DFT results

1. a-InGaZnO₄ model prepared by cooling at 3 K/ps, Zn atom (bonded to 5 O; 3.82 Å from the defect) at an O vacancy (charge +2; the missing O was bonded to 2 In, 1 Ga and 1 Zn; nearest metals In at 2.4 Å, In at 2.5 Å, Zn at 2.5 Å, Ga at 2.9 Å and Ga at 3.4 Å): r2SCAN (remark: not checked against measurements; a learned potential made the glass; without the cell's charged background, about 0.2 eV higher per unit of positive charge; with the core hole its sign may differ) initial-state Zn 1s core-level binding energy shift relative to the Zn average in the defect-free film -0.26 eV, change in the atom's initial-state Zn 1s binding energy on introducing the defect -0.19 eV